Calculated properties

formula & space group & functional & mean energy for a set of vacant lattice sites [eV] \\
\hline
MnNi6Al & Fm-3m, No. 225 & r²SCAN & 1.91 \\